Calculated properties

Q: What does LAK with a full core hole on r2SCAN geometries give for an O atom (neighbours Ga at 1.86 Å (which has 4 O), Zn at 1.95 Å (4 O), In at 2.11 Å (5 O)) in low-density a-InGaZnO4 model with ρ = 5.24 g·cm⁻³ (defect-free, quenched sample 1, 1 eV broadening, energy scale calibrated to ZnO's measured peak) (remark: such values missed their lab check; a learned potential made the glass)?
A: The onset of the O K-edge absorption (where the cross-section reaches 0.25 Mb) is 531.65 eV, the centroid of the O K-edge absorption (over 528 to 548 eV) is 538.41 eV, the peak energy of the O K-edge absorption (1st of 3 peaks) is 533.9 eV, the peak energy of the O K-edge absorption (2nd of 3 peaks) is 535.8 eV and the peak energy of the O K-edge absorption (3rd of 3 peaks) is 544.9 eV.